DFT results

6R-PbI2 was studied in a fit to the RPA's screening (on r2SCAN's bands), where its range-separation parameter μ equals 1.11 Å⁻¹.

La3SnSb in Cmmm was studied in r2SCAN+rVV10, where its ΔHf equals -1.06 eV atom⁻¹.

CaZnNBr in Cmcm was studied in r2SCAN meta-GGA, where its net spin moment equals 0.00 Bohr magnetons per atom.

Within r2SCAN meta-GGA, CdSb2O6 in P-31m is found to have a ρ_calc of 6.49 g/cm^3, a formation energy with respect to competing phases of -47 meV per atom and an atomisation energy per atom of 4.12 eV atom⁻¹.

LaPt5 in P6/mmm was studied in r2SCAN, from the Fermi surface, where its mean plasma energy ħω_p equals 4.93 eV.

orthorhombic PrBO3 (temperature: 300) was studied in r2SCAN meta-GGA, where its κL along the highest-κ direction at room temperature (r2SCAN, BTE) equals 4.50 W m⁻¹ K⁻¹, its κL (avg., isotopically pure, 300 K, r2SCAN-BTE) equals 4.72 W m⁻¹ K⁻¹, its four-phonon scattering fraction for heat-carrying modes at room temperature from the Boltzmann transport equation with r2SCAN equals 6 % and its phonon mean free path at 50% cumulative lattice thermal conductivity at room temperature (BTE, r2SCAN) equals 21.1 nm.

MnGeP2 in I-42d was studied in r2SCAN meta-GGA, where its hole effective mass in the heaviest direction equals 2.08 m0, its energy separation between the highest and second-highest valence bands at the VBM k-point equals 0.00 eV, its minimum CB to CB+1 separation ΔE_min around the CBM equals 0.10 eV and its minimum splitting between the top two valence bands near the VBM equals 0.00 eV.

TlCdAsTe3 in Pc was studied in HSE06 with spin-orbit coupling, where its αR (CBM, HSE06) equals 1.10 eV Å, its fraction of the CBM spin texture along a single axis (HSE06) equals 95 %, its overall single-axis fraction of the CBM spin texture (HSE06) equals 95 %, its valley splitting at the valence band maximum (HSE06) equals 0.000 meV and its HSE06+SOC band gap indirectness (E_dir − Eg) equals 0.12 eV.